Calculated properties

cubic In2O3, Zn_In, charge 0, spin 1/2, on the In site with 6 O at a mean 2.19 Å, about C2 symmetry, nucleus: In with 6 O at 2.12 to 2.42 Å, 2.42 Å from the atom with the most spin, mean of 2 alike / PBEsol on HSE06 geometries (remark: a lower, rearranged state exists) / quadrupole coupling eQVzz/h of ¹¹⁵In: -101 MHz / net spin on the atom (in its Voronoi cell): 0.000 electrons
indium gallium zinc oxide (InGaZnO4) (P2/m, no. 10), Al_Zn-Va_In associate, Ga and Zn ordered in rows, charge -1, spin 1/2, on the In site with 6 O at a mean 2.19 Å, about Cs symmetry, nucleus: In with 6 O at 2.15 to 2.22 Å, 3.83 Å from the atom with the most spin / HSE06 / quadrupole coupling eQVzz/h of ¹¹⁵In: 148 MHz / field-gradient asymmetry η: 0.75 / net spin on the atom (in its Voronoi cell): 0.000 electrons